Simulation summary

compound  symmetry  method  remark  conduction-band effective mass [m_e]
CsZnP  P-6m2  DFT (r2SCAN)  doubtful  0.22
AgCd2InSe4  I-42m  hybrid DFT (HSE06)  -  0.10
InGaAl2SbAs3  Cm  DFT-LDA  doubtful: the gap is so narrow that the bands may be inverted  0.04
Tl3SeCl  C2/m  rVV10  -  0.40
Rb2ZnGeTe4  I-42m  optB86b-vdW  -  0.31
K6PbGeSe6  Cm  DFT (PBEsol)  -  0.50
PbN3Cl  P21/m  DFT (r2SCAN)  doubtful  0.71
Al2Cl2IBr3  P1  rVV10  -  0.87
SrPbCl2I2  P-1  r2SCAN+rVV10  -  0.73
SnPbMg2SeTe3  Pm  BEEF-vdW  -  0.24
CdSnGeZnO4  Pm  optB88-vdW  -  0.26
LiCdBiF6  P3  DFT (r2SCAN)  -  1.02
In3Ga4NAs6  Cm  HISS  -  0.06
RbTlI2O6  Pm  MS0  -  0.50
NaBaSF  P4/nmm  N12  -  0.41
K2CaMgP2  P-4m2  TASK  -  0.32
Rb2KNaPt2C4  Cm  mBEEF  doubtful: the cell isn't fully relaxed  0.26
ordered Rb0.2Cs0.8F  C2/m  r2SCAN+rVV10  -  0.42
LiZnP  P4/nmm  TASK  doubtful  0.27
RbZnP  P63/mmc  WC  -  0.13
CaZn3Se3Te  R3m  hybrid DFT (HSE06)  -  0.17
Rb2VF4  I4/mmm  EV93  -  0.55
KBa2SbO  P4/mmm  DFT (r2SCAN)  -  0.18
AuCuGa2Te3Se  Cm  HISS  -  0.08
Al4NP2As  P-4m2  DFT (PBEsol)  -  0.19
HgBiSbF8  Cm  DFT (PBEsol)  -  1.50
ZnAl2ZrN4  Pm  MS1  -  0.35
CdZn2Te3  P31m  OFR2  -  0.10
As4S3O  P1  r2SCAN+D3(BJ)  -  0.49
LaGe2TaO8  I-4  DFT (PBEsol)  -  1.06
ordered SiTe0.5S1.5  Cm  r2SCAN+D3(BJ)  -  0.80
Ba2HFI2  P-4m2  DFT (PBEsol)  -  0.49